Computed values

| crystal | system | theory | remark | result |
|---|---|---|---|---|
| OH-terminated amorphous SiO₂ (4.1 OH nm⁻²) | etch step (*O)2SiF2 + Cl2(g) → (*O)SiClF2 + *OCl (Cl2 breaking the Si-O back bond; once the site has reacted with 1 HF), fourfold-coordinated Si, initially 1.57/1.58 Å from its F neighbors and 1.60/1.61 Å from its O neighbors, 1.60 Å bond dissociates, 1.45 nm² simulation cell | transition-state theory on HSE06-D3(BJ)//r2SCAN+rVV10 | r2SCAN+rVV10 missed its lab check on barriers; a higher saddle may lie on the way; a lower path may exist; a spin crossing wasn't calculated; one patch of a glass that a learned potential made; one site of one small amorphous model; the surface is metastable, as it has a lower form | log₁₀ of the barrier-crossing rate (s⁻¹ per free site) from the gas phase at 25 °C and 1 Torr -47.5; log₁₀ of the barrier-crossing rate (s⁻¹ per free site) from the gas phase at 250 °C and 1 Torr -26.2; log₁₀ of the barrier-crossing rate (s⁻¹ per free site) from the gas phase at 600 °C and 1 Torr -14.6; log10 of the forward rate constant (s⁻¹) at 25 °C, starting from the adsorbed reactant -44.8; log10 of the forward rate constant (s⁻¹) at 250 °C, starting from the adsorbed reactant -20.4; log10 of the forward rate constant (s⁻¹) at 600 °C, starting from the adsorbed reactant -7.4 |
| Si(110) with a monolayer of H (one on each outermost Si atom) | etch step F2(g) → F (on the site's neighbour Si) + F (on the site's own Si), with the surface's Si-Si parted (the first reaction of F2 near the Si-Si back bond of (*Si)(*SiH)SiF2; once the site has reacted with 1 HF), periodic slab with a lateral area of 1.25 nm² | transition-state theory on HSE06-D3(BJ)//r2SCAN+rVV10 with a CCSD(T) cluster correction | r2SCAN+rVV10 missed its lab check on barriers; another bond may react more easily; its electronic state is in doubt; the saddle may be that of another motion | log₁₀ of the barrier-crossing rate (s⁻¹ per free site) from the gas phase at 25 °C and 1 Torr 4.2; log₁₀ of the barrier-crossing rate (s⁻¹ per free site) from the gas phase at 250 °C and 1 Torr 4.1; log₁₀ of the barrier-crossing rate (s⁻¹ per free site) from the gas phase at 600 °C and 1 Torr 4.2 |
| β-Si3N4(0001) with 6.0 NH2 and 6.0 NH per nm² | etch step (*N)2(*NH)SiCl + H2O(g) → (*N)2(*NH)Si(OH) + HCl(g) (H2O replacing Cl), 1.50 nm² cell | transition-state theory on r2SCAN+rVV10 | this method missed its lab check on barriers; the saddle may be that of another motion | log₁₀ of the barrier-crossing rate (s⁻¹ per free site) from the gas phase at 25 °C and 1 Torr -17.4; log₁₀ of the barrier-crossing rate (s⁻¹ per free site) from the gas phase at 250 °C and 1 Torr -8.4; log₁₀ of the barrier-crossing rate (s⁻¹ per free site) from the gas phase at 600 °C and 1 Torr -3.5; log10 of the forward rate constant (s⁻¹) at 25 °C, starting from the adsorbed reactant -14.2; log10 of the forward rate constant (s⁻¹) at 250 °C, starting from the adsorbed reactant -2.5; log10 of the forward rate constant (s⁻¹) at 600 °C, starting from the adsorbed reactant 3.8 |
| Ge(100)-(2×1), with one H on each dimer atom | etch step (*Ge)2(*GeH)Ge• + CH3Cl(g) → (*Ge)2(*GeH)GeCl + CH3(g) (the dangling bond taking Cl from CH3Cl), 1.28 nm² cell | transition-state theory on HSE06-D3(BJ)//r2SCAN+rVV10 | this method missed its lab check on barriers; semilocal DFT tends to lower or remove radicals' barriers | log₁₀ of the barrier-crossing rate (s⁻¹ per free site) from the gas phase at 25 °C and 1 Torr -2.2; log₁₀ of the barrier-crossing rate (s⁻¹ per free site) from the gas phase at 250 °C and 1 Torr 0.3; log₁₀ of the barrier-crossing rate (s⁻¹ per free site) from the gas phase at 600 °C and 1 Torr 2.0; log10 of the forward rate constant (s⁻¹) at 25 °C, starting from the adsorbed reactant 3.0; log10 of the forward rate constant (s⁻¹) at 250 °C, starting from the adsorbed reactant 7.2; log10 of the forward rate constant (s⁻¹) at 600 °C, starting from the adsorbed reactant 9.5 |